Computed values

InGa5Al2S8 (P3m1, trigonal), lattice parameters set to InGa5Al2Se8 values
functional: r2SCAN+D3(BJ)
calculated band gap: 1.05 eV